Within r2SCAN+rVV10, hexagonal YPdP (P6$_{3}$/mmc) (+2% equibiaxial strain in (0001)) is found to have an elastic strain energy of 11.18 meV per atom and an avg. in-plane stress (+ = tension) of 4.964 GPa.